First-principles data

According to HSE06 ΔSCF on r2SCAN geometries, a Zn atom (neighbours O at 1.94, 1.96 and 2.03 Å; H at 1.72 Å; nearest metal Zn at 2.67 Å; 1.72 Å from the defect) at an O vacancy holding one H (charge -1; as H on metal; the missing O was bonded to 4 Zn; nearest metals Zn at 1.4 Å, Zn at 1.6 Å, Zn at 1.8 Å, Zn at 2.2 Å and Zn at 3.6 Å) in amorphous oxide of Ga and Zn in the atomic ratio 1:5 (remark: not checked against measurements; a learned potential made the glass; metals trap two of the electrons, and in HSE06 such forms are almost never as stable as charge +1; without the cell's charged background, about 0.2 eV higher per unit of positive charge) has a core-level Zn 2p binding-energy shift (relative to its element's mean in the defect-free film) of 0.43 eV.